V6MnCo [P4/mmm], neutral missing Co atom (Va_{Co}), 32 atoms per supercell / hybrid DFT (HSE06) / DOS near E_F (about ±0.4 eV) 0.810 states/eV per atom
YZrZn2 [Fm-3m] / DFT (PBEsol) / DOS near E_F (about ±0.4 eV) 0.901 states/eV per atom
TaNiGe [P-62m], neutral Ni-on-Ta antisite, 27-atom cell / DFT (PBEsol) / DOS near E_F (about ±0.4 eV) 0.672 states/eV per atom
Y10Ga3As3 [P-62m], neutral missing Y atom (VY) (3-fold site), 32 atoms per supercell / r²SCAN+D3(BJ) / DOS near E_F (about ±0.4 eV) 0.644 states/eV per atom
D019 Ni3In, Sn dopant on an In site (SnIn), substitution level 1/6 / mBEEF / DOS near E_F (about ±0.4 eV) 0.686 states/eV per atom / spin polarization ratio near the Fermi energy -40.84 % / net μ_spin per cell 6.766 μB / maximum spin magnetic moment on a single atom 0.433 μB
RuAgO4 [C2/c], neutral He in an interstitial position (He_{i}), 24 atoms per supercell / TM / DOS near E_F (about ±0.4 eV) 0.492 states/eV per atom
Au4AgZn2Al [R-3m], neutral Zn antisite on the Ag site (ZnAg), 32 atoms per supercell / BEEF-vdW / DOS near E_F (about ±0.4 eV) 0.263 states/eV per atom
Sc4CoPd2Zn [R-3m], neutral missing Co atom (VCo), 32 atoms per supercell / AM05 / DOS near E_F (about ±0.4 eV) 0.758 states/eV per atom
ZrCrGe [P31m] / SOGGA / DOS near E_F (about ±0.4 eV) 0.658 states/eV per atom / spin polarization ratio near the Fermi energy 2.42 % / maximum spin magnetic moment on a single atom 1.995 μB
InGaAs2 [R-3m], Tl substituting for Ga, 1 in 7 / hybrid DFT (HSE06) / DOS near E_F (about ±0.4 eV) 0.427 states/eV per atom
Ti2CoNiSi2 [Pmc21], neutral Ni antisite on the Ti site (NiTi) (next to 4 Co, 2 Ni and 5 Si), 24 atoms per supercell / hybrid DFT (HSE06) (remark: doubtful: the average over energy may be far from the value at the Fermi level itself, and can even change the other way) / DOS near E_F (about ±0.4 eV) 0.448 states/eV per atom
titanium digermanide [P21/m] / DFT (r2SCAN) (remark: doubtful: the average over energy may be far from the value at the Fermi level itself, and can even change the other way) / DOS near E_F (about ±0.4 eV) 0.364 states/eV per atom
WTi2IrO8 [Cmm2], neutral missing O atom (VO) (site 3 of 4), 24 atoms per supercell / optB88-vdW / DOS near E_F (about ±0.4 eV) 0.152 states/eV per atom
Ba2YZrO6 [C2/m], neutral missing O atom (VO) (4-fold site), 30 atoms per supercell / DFT (r2SCAN) / DOS near E_F (about ±0.4 eV) 0.642 states/eV per atom
PdNi5PtGe4 [P3m1] / r²SCAN+SOC / DOS near E_F (about ±0.4 eV) 0.529 states/eV per atom
MoCr2 [P63/mmc] / DFT (LDA) / DOS near E_F (about ±0.4 eV) 1.350 states/eV per atom
YZnGa5 [P4/mmm], In substituting for Ga (11-fold site), 1 in 20 / WC / DOS near E_F (about ±0.4 eV) 0.349 states/eV per atom
NbTa5W3 [Imm2] / vdW-DF-cx / DOS near E_F (about ±0.4 eV) 0.961 states/eV per atom
Sc2Rh5B2Si [P4/mbm], Bi dopant on a Si site (BiSi), substitution level 1/4 / AM05 / DOS near E_F (about ±0.4 eV) 0.272 states/eV per atom
Ge2Si5C [P3m1], In substituting for Si (site 3 of 5), 1 in 20 / vdW-DF-cx / DOS near E_F (about ±0.4 eV) 0.133 states/eV per atom
HfRhCoIn [I-4m2] / N12 / DOS near E_F (about ±0.4 eV) 0.598 states/eV per atom / maximum spin magnetic moment on a single atom 0.904 μB
NbIr [P4/mmm], Mo substituting for Nb, 1 in 16 / MGGAC / DOS near E_F (about ±0.4 eV) 0.755 states/eV per atom
HfPd2Te6 [P-3m1] / HSE06+D3(BJ) / DOS near E_F (about ±0.4 eV) 0.363 states/eV per atom
Ti2Ni9Sb [P4/mmm], neutral missing Ni atom (VNi) (site 2 of 4), 48 atoms per supercell / HISS / DOS near E_F (about ±0.4 eV) 0.290 states/eV per atom
NbAu2 [P6/mmm], In dopant on a Nb site (InNb), substitution level 1/9 / hybrid DFT (HSE06) / DOS near E_F (about ±0.4 eV) 0.342 states/eV per atom
CuPS [Pnma], Se dopant on a P site (SeP), substitution level 1/8 / MS1 / DOS near E_F (about ±0.4 eV) 0.142 states/eV per atom
MgSc2CSb [P2/m], Si dopant on a C site (SiC), substitution level 1/6 / hybrid DFT (HSE06) / DOS near E_F (about ±0.4 eV) 0.364 states/eV per atom
IrIn5 [I4/mcm] / TM / DOS near E_F (about ±0.4 eV) 0.378 states/eV per atom
Ta4AlC3 [P63/mmc], Pd dopant on a Ta site (PdTa) (6-fold site), 12.5% Pd doping / TM / DOS near E_F (about ±0.4 eV) 0.287 states/eV per atom
TaSi2 [P3112], Ru substituting for Si, 1 in 18 / DFT (r2SCAN) / DOS near E_F (about ±0.4 eV) 0.357 states/eV per atom
C11b Cr2Al [I4/mmm], Y dopant on a Cr site (YCr), substitution level 1/18 / r²SCAN+rVV10 / DOS near E_F (about ±0.4 eV) 0.743 states/eV per atom
Ge7Si2C3 [Cm] / GFN1-xTB (tight binding) / DOS near E_F (about ±0.4 eV) 0.058 states/eV per atom